DFT results

At the r2SCAN+U level, Mn7VP12O48 (P1) shows a V local moment of 0.05 μ_B.

At the r2SCAN+U+rVV10 level, FeNa4I6F (F-43m) shows an energy separation to the next valence band of the same spin of 0.00 eV.